Computed values

[B3LYP-D4/C-PCM with no outer waters] aqueous [MoO3(C2H3O2)(OH)]²⁻, distorted trigonal bipyramidal, singlet, ligand bound by 1 carboxyl O; ligand, in any protonation state: acetate: internuclear distance between the most positively charged H and the O bonded to it = 0.974 Å, zero-point energy correction = 189.1 kJ mol⁻¹, molybdenum coordination number (CN) = 5
[optB88-vdW on rev-vdW-DF2 geometries] clean Cu(100), ordered monolayer of the alkyne C10H18 (R-C≡CH → RCC* + ½ H2, R = octyl), 4.51 molecules/nm², 2 per cell (remark: not checked against measurements; noisy by about 0.05 eV): bare-substrate work function = 4.83 eV
[r2SCAN] titanium silicon carbide (P6_3/mmc, #194), W diffusing by the vacancy mechanism, Si-site substitutional–vacancy pair, vacancy also on the Si site (remark: this method missed its lab check; diffusion in real samples may be far faster): Q with thermal equilibrium vacancies (relative to bulk Si) = 3.31 eV
[HISS + transition-state theory with r2SCAN prefactors] an O vacancy in amorphous InGaZnO4, 168-atom sample no. 4 (remark: a learned potential made the glass; not checked against measurements; the highest saddle's energy is only estimated): activation energy for defect diffusion (charge +2, 100–400 °C) = 1.61 eV, log10 of the diffusion pre-exponential factor D0 in cm²/s, charge state +2, 100 to 400 °C = -1.3
[RPBE] rock salt titanium carbide (Fm-3m, #225), diffusion of C-site N via C vacancies, path: the lowest for long-range travel (remark: a rival form or path lies close; not checked against measurements): lowest eigenvalue of the saddle-point elastic dipole tensor relative to the orientation-averaged ground state (positive for lattice expansion) = 6.2 eV, intermediate principal value of the saddle-point elastic dipole tensor relative to the orientation-averaged ground state (positive = expansive) = 9.2 eV, highest principal value of the activation elastic dipole tensor (saddle point minus orientation-averaged ground state, positive for expansion) = 23.0 eV
[r2SCAN] gallium zinc oxide (amorphous, 2 Ga per 1 Zn), O atom (bonded to 2 Ga and 1 Zn; 2.88 Å from the defect) at an O vacancy (charge 0; the missing O was bonded to 3 Ga; nearest metals Ga at 1.4 Å, Ga at 1.6 Å, Ga at 2.3 Å, Zn at 3.2 Å and Ga at 3.3 Å) (remark: such values missed their lab check; a learned potential made the glass): ¹⁷O quadrupole coupling constant (C_Q) = 5.37 MHz, ηQ = 0.68
[RPBE ΔSCF on r2SCAN+rVV10 geometries] pristine RuAl (110) facet, Cl atom (bonded to Si, and to Ru of the surface; one of 4 alike) of intact adsorbed Si2Cl6, surface coverage 1.00 nm⁻² (remark: not checked against measurements; at best metastable, as a reacted form is lower): BE(Cl 2p3/2) + Φ(adsorbate-free surface) − BE(Cl 2p3/2, Cl bonded to Si in Si2Cl6 gas) = -1.26 eV
[a mean-field microkinetic model on rev-vdW-DF2 (worse than guessing on published processes)] thermal ALD of CoSi2 on Si-terminated CoSi2(111) using Co(iPr-dad)2 followed by SiH4, doses: 10 Pa for 2 s then 100 Pa for 10 s, with 5 s purges, iPr-dad: 1,4-diisopropyl-1,4-diazabutadiene (remark: this model missed its lab check; growth from the precursor alone may be false; the model has no sink for the precursor's carbon, so any that stays limits growth; no growth of CoSi2, with solid SiC favoured; that may be false, as this functional puts deposition too far uphill): net per-cycle Co growth at 100 °C = 0.00 atoms/nm², net per-cycle Si growth at 100 °C = 0.00 atoms/nm²
[r2SCAN+rVV10] OH-terminated amorphous SiO2 (4.1 OH nm⁻²), (cyclopentadienyl)tris(dimethylamido)hafnium adsorbed on a full inhibitor layer of butyltrihydroxysilane (bound by Si(nBu)(OH)3 + H* → SiC4H11O2* + H2O; 2.8 per nm²), less one molecule per cell,, surface cell area 1.45 nm² (remark: a better pose may have been missed; one patch of a glass that a learned potential made; the slab has a lower form): minimum H(molecule)–O(inhibitor) distance = 2.35 Å, h(Hf) of the precursor above the uppermost heavy atom of the unperturbed layer = -0.2 Å, Bader charge of the adsorbate = 0.03 e
[transition-state theory on r2SCAN+rVV10] clean W(110), reaction MoOF4 → MoOF3* + F*, 1.13 nm² supercell, gas pressure 10 Pa (remark: this method missed its lab check on sticking probabilities; a lower path may exist; other bonds change too; the adsorbed molecule has a nearly broken bond; with estimated vibrations): log10(ν / s⁻¹) of the reaction out of the adsorbed state at 250 °C = 12.2, log10[k(250 °C)/s⁻¹] for the adsorbed precursor state reacting = 11.6
[r2SCAN] C-doped InP (F-43m, 6.25% of P sites substituted, 1.2×10²¹ cm⁻³), periodic impurity array (q = 0), undoped r2SCAN+rVV10 latt. params., w/o SOC (remark: not checked against measurements): doped-to-undoped band velocity ratio at the Fermi surface, corrected for supercell band folding = 0.97, Bloch spectral weight of the unfolded band at the Fermi level EF = 97 %, C band character at EF = 5.5 %, projected weight of the undoped band on the atom to be replaced, at the Fermi surface = 4.6 %
[r2SCAN ΔSCF on r2SCAN+rVV10 geometries] fluorinated β-Ga2O3(010), with 2.9 terminal F and 8.7 bridging F per nm², surface Ga atom (bonded to 5 O and F; 2.9 Å below the surface's top heavy atom; one of 4 alike) (remark: its lab check passed, but had no case like this; the surface is metastable, as it has a lower form): Ga 2p3/2 binding energy shift relative to the substrate peak = 0.07 eV, Ga 2p3/2 CLS in the initial-state approximation, relative to the substrate peak = -0.13 eV, ΔBE_final(Ga 2p3/2) vs. substrate peak = 0.20 eV
[r2SCAN + T-matrix and Boltzmann transport] gallium arsenide, Ga-site Fe (Fe_Ga), charge state 0, 5 unpaired spins, defect concentration 1e20 cm⁻³ (remark: this method missed its lab check; leaves out scattering by the defect's spin or reorientation; the change in the bonds probably reaches beyond the atoms calculated): average defect scattering rate of 0.5 THz phonons from mass contrast alone = 0.00044 ns⁻¹, average defect scattering rate of 1 THz phonons from mass contrast alone = 0.0084 ns⁻¹, average defect scattering rate of 1.5 THz phonons from mass contrast alone = 0.063 ns⁻¹, average defect scattering rate of 2 THz phonons from mass contrast alone = 0.48 ns⁻¹, average defect scattering rate of 3 THz phonons from mass contrast alone = 2.1 ns⁻¹, average defect scattering rate of 4 THz phonons from mass contrast alone = 0.33 ns⁻¹
[detailed balance with unit sticking on optB88-vdW//rev-vdW-DF2] MoOBr4 adsorbed on Mo/Si-terminated tetragonal MoSi2(110) (remark: the same calculation in rev-vdW-DF2 missed its lab check on binding energies): log10(k_des/s⁻¹) at 200 °C = -40.1, log10(k_des/s⁻¹) at 300 °C = -30.0, log10(k_des/s⁻¹) at 400 °C = -23.0
[ωB97M-V//ωB97X-D3(BJ)] Li⁺ production from gas-phase LiF⁺ by loss of atomic fluorine (remark: not checked against measurements): 0 K dissociation energy = 0.27 eV
[PBEsol on HSE06 geometries] β-Si3N4 (P63/m), Si on N's site, charge +2, spin 1/2, on the N site with 3 Si at a mean 1.73 Å, about C1 symmetry, nucleus: Si with 1 N at 1.88 Å and 3 Si at 2.21 to 2.33 Å, part of the defect and with the most spin (remark: the isotropic part lacks core polarization): ²⁹Si Fermi contact term = -10.5 MHz, anisotropic part b of the silicon-29 hyperfine interaction (where A∥ = a + 2b) = -52.6 MHz
[r2SCAN-D4/SMD//B3LYP-D4] aqueous cleavage of the Si-Sb bond of SiH2(OH)-SbH2 (a cluster model of antimony-doped silicon) by water, pure water, 3 explicit water molecules added, direct reaction, no adduct formed (remark: this method missed its lab check; the change with temperature is unreliable): log10 of the per-bond transition state theory rate in s⁻¹ at 80 °C in pure H2O = 3.5, log10 of the per-bond transition state theory rate in s⁻¹ at 160 °C in pure H2O = 3.9
[scalar-relativistic Hartree-Fock] isolated neutral Cl–Ta diatomic system, lowest electronic state found, head-on collision, vs. center-of-mass energy (remark: not checked against measurements): apsis of the collision at 300 eV = 0.826 Å, apsis of the collision at 1000 eV = 0.586 Å, apsis of the collision at 3000 eV = 0.4156 Å
[RPBE at r2SCAN's lattice] hafnon (hafnium silicate), O-site F neighboring Si on the Hf site (F_O–Si_Hf), charge -1, C1 symmetry, local vibrational mode: the only one, mainly a stretch of Si-F, in a phonon gap (remark: its lab check passed, but had no case like this): harmonic frequency = 808 cm-1
[a collision-limit estimate on PBE0-D3(BJ)] gas-phase reaction MoCl(NH2)4 → MoCl(NH2)3 + NH2 (remark: not checked against measurements; a ground state's spin is unsure): common logarithm of an upper bound on the high-pressure-limit rate constant in s⁻¹ at 200 °C = -9.5, common logarithm of an upper bound on the high-pressure-limit rate constant in s⁻¹ at 300 °C = -4.5, common logarithm of an upper bound on the high-pressure-limit rate constant in s⁻¹ at 400 °C = -1.1
[r2SCAN+rVV10] unmodified (10-10) surface of B4-type (wurtzite) ZnO, ligand transfer O* + CF4 → O-CF3* + F*, which hands F to a top Zn atom (originally bonded to 3 O), 1.34 nm² supercell: ZPVE correction to the activation barrier from the adsorbed state = -0.05 eV, zero-point energy correction to the transition-state energy, relative to the separated reactants = -0.03 eV, zero-point energy correction to the pre-reaction adsorption energy = 0.02 eV, ZPE(product) − ZPE(separated reactants) = 0.00 eV
[transition-state theory on optB88-vdW//r2SCAN+rVV10] amorphous HfO2 with 6.7 OH per nm², reaction Ru(tmm)(CO)3 → Ru(tmm)(CO)2* + CO (Ru(tmm)(CO)3 = tricarbonyl(trimethylenemethane)ruthenium) at a full inhibitor layer of butanethiol (bound by BuSH + OH* → C4H9S* + H2O; 3.3 per nm²), 1.19 nm² cell, gas at 10 Pa (remark: not checked against measurements; a structure isn't fully relaxed; from a constrained structure, not a true saddle; one patch of a glass that a learned potential made; the final products' energy is unknown; with estimated vibrations): log10 of the net turnover frequency in s⁻¹ at 150 °C, neglecting competing reactions = -36.1, log10 of the net turnover frequency in s⁻¹ at 250 °C, neglecting competing reactions = -29.3, log10 of the net turnover frequency in s⁻¹ at 350 °C, neglecting competing reactions = -24.6
[PBE0-D3(BJ)//ωB97X-D3(BJ)] gaseous MnCp2, name: bis(cyclopentadienyl)manganese (remark: not checked against measurements; a ground state's spin is unsure): vertical electron affinity = 0.15 eV
[B2GP-PLYP-D3(BJ)//ωB97X-D3(BJ)] the gas-phase dissociative ionization e⁻ + Ir(thd)(CO) → Ir(thd)⁺ + CO + 2 e⁻, thd: 2,2,6,6-tetramethyl-3,5-heptanedionato (remark: not checked against measurements): 0 K thermochemical threshold energy = 10.03 eV
[HSE06] one F atom replacing one O atom in amorphous In-Zn oxide (In:Zn atomic ratio 2:1), EF at the CBM, chemical potentials referenced to ½F2 and ½O2 (remark: a learned potential made the glass; not checked against measurements; only 8 of 16 sites gave a value; the sites that gave a value needn't be typical; some sites trap no further electrons; some of its traps are shallow in r2SCAN, and may ionise in a larger cell): standard deviation of the formation energy over sites, charge state -1 = 0.59 eV
[PBEsol] interstitial N in a stack of amorphous Al2O3 between TaN(001) electrodes with 4.8 more O per nm², in the electrode's outer plane at interface 1, 8.0×10¹³ per cm² (remark: one site in one model): atoms-in-molecules (AIM) net charge on the nitrogen atom = -1.39 e
[PBEsol on rescaled r2SCAN geometries] ditungsten carbide (P-31m, #162), diffusion of interstitial H (remark: not checked against measurements; reaching this path from the most stable site may cost more): migration barrier for 3D diffusion without ZPE correction = 1.01 eV, activation energy for three-dimensional migration including r2SCAN zero-point energy = 1.12 eV
[rev-vdW-DF2] AlH2Cp adsorbed on Al/Sc-terminated Al3Sc(111) (remark: this method missed its lab check; some starts fell apart, so it may be short-lived): formation energy (against AlH2Cp(g)) = -1.75 eV, formation energy relative to Al(s), CH4(g) and H2(g) = 4.84 eV
[ωB97M-V//ωB97X-D3(BJ)] gas-phase EI fragmentation HOCH2CH2OH + e⁻ → [HOCH2CH2O]⁺ (rearrangement ion) + H + 2e⁻, parent molecule: ethylene glycol: 0 K thermochemical threshold energy = 10.83 eV
[r2SCAN] Ti at the (10-12)[1-210] symmetric tilt grain boundary in hcp Ru, one solute atom per 0.69 nm² (remark: only its sign was checked against measurements): ΔW_sep per solute atom (Rice-Wang), solute at the most stable site of either fracture surface, negative for embrittlement = -0.17 eV, segregation-induced change in ideal work of fracture per unit area, solute at its most stable site on either fracture surface = -0.04 J m-2
[ωB97M-V//ωB97X-D3(BJ)] gas-phase dissociative electron attachment e⁻ + Zn(NMe2) → Zn + NMe2⁻ (remark: not checked against measurements): 0 K thermochemical threshold energy = -0.14 eV
[ωB97M-V//ωB97X-D3(BJ)] gas-phase dissociative ionization e⁻ + MoEtCl → MoEt⁺ (rearranged) + Cl + 2 e⁻ (remark: not checked against measurements): 0 K thermochemical threshold energy = 10.99 eV